A Zn atom (neighbours O at 1.90, 1.92, 1.99 and 2.13 Å; nearest metal Zn at 2.83 Å; 2.36 Å from the defect) at interstitial H (charge +1; as a hydroxyl; nearest metals Zn at 2.3 Å, Zn at 2.4 Å, Zn at 2.4 Å, Zn at 2.6 Å and Zn at 2.7 Å) in amorphous 1:1:4 indium-gallium-zinc oxide was studied in LAK ΔSCF on r²SCAN geometries (remark: not checked against measurements; a learned potential made the glass; includes a lasting rearrangement of the glass; without the cell's charged background, about 0.2 eV higher per unit of positive charge), where its core-level Zn 2p binding-energy shift (relative to its element's mean in the defect-free film) equals -0.18 eV.